First-principles data

r2SCAN run on W replacing Si at a (101) twin boundary in NiSi (MnP-type), number of solute atoms per unit GB area = 1.98 nm⁻² (remark: a lower structure may exist) finished: shortest W-Ni distance = 2.41 Å, shortest W-Si distance = 2.83 Å, Bader charge of the W solute = 0.88 e, expansion normal to the boundary, relative to the clean one = 0.03 Å